Computed values

Compound, Case, Method, Remark, Result
amorphous In-Ga-Zn-O (In:Ga:Zn = 3:2:1), "Zn atom (neighbours O at 1.87, 1.94, 2.05 and 2.14 Å; nearest metal Ga at 2.91 Å; 2.15 Å from the defect) at an O vacancy with one H 3.1 Å away (charge 0; as H on metal; the missing O was bonded to 2 In and 2 Ga; the metals nearest to the vacant site are Zn at 2.2 Å, In at 2.2 Å, In at 2.3 Å, In at 2.5 Å and Ga at 3.6 Å)", HSE06 on r2SCAN geometries, not checked against measurements; a learned potential made the glass; it may ionize in a larger cell; the isotropic part lacks core polarization; this form is never the stable one in HSE06, isotropic ⁶⁷Zn hyperfine coupling 19.3 MHz; principal ⁶⁷Zn hyperfine value (smallest in size) 15.9 MHz; principal ⁶⁷Zn hyperfine value (middle in size) 19.5 MHz; principal ⁶⁷Zn hyperfine value (largest in size) 22.6 MHz
reactant complex of the gas-phase protolysis TaH2Cp2(OH) + H2O → TaHCp2(OH)2 + H2, singlet, PW6B95-D3(BJ)//ωB97X-D3(BJ), not checked against measurements, enthalpy at 298 K relative to the separated reactants -41.5 kJ/mol